DFT results

According to r²SCAN+rVV10, the ordered Ga0.4Al0.6Sb(010) surface [Imm2] has an ionization potential of 5.03 eV.
At the r²SCAN+U+rVV10 level, the Ni(NO3)2(0001) surface [R-3] shows a surface energy of 0.15 J/m^2.
According to r²SCAN+rVV10, HgZnBe2Te4 [I-4] has a net spin moment of 0.00 Bohr magnetons per atom.
At the DFT (r2SCAN) level, SnIrI5 [P-1] (no spin) shows a calculated E_g^dir of 1.59 eV.